HSE06 hybrid DFT gives Rh on Si's site in diamond cubic Si (Fd-3m) (charge 0, spin 1/2, about C3v symmetry) (remark: sensitive to the k-mesh) a net spin on all the Rh atoms of 0.24 electrons and a net spin on all the Si atoms of 0.76 electrons.